{"compound": "shorted MIM capacitor with a wurtzite Al0.67Sc0.33N(0001) dielectric and Pt(111) electrodes", "system": "8 cation planes thick, ordered alloy with zigzag chains of the rarer cation, fcc Pt strained to fit the film, abrupt single-domain model, polarized from bottom to top, with one added H atom in the layer of cation plane 6 from the bottom, one per 55 Å², neutral cell, planes counted from the interface that the polarization points away from", "method": "r2SCAN+rVV10", "remark": "not checked against measurements", "polar cation–anion off-centring along the film normal in cation layer 1 [Å]": 0.41, "polar cation–anion off-centring along the film normal in cation layer 2 [Å]": 0.48, "polar cation–anion off-centring along the film normal in cation layer 3 [Å]": 0.48, "polar cation–anion off-centring along the film normal in cation layer 4 [Å]": 0.47, "polar cation–anion off-centring along the film normal in cation layer 5 [Å]": 0.47, "polar cation–anion off-centring along the film normal in cation layer 6 [Å]": 0.56}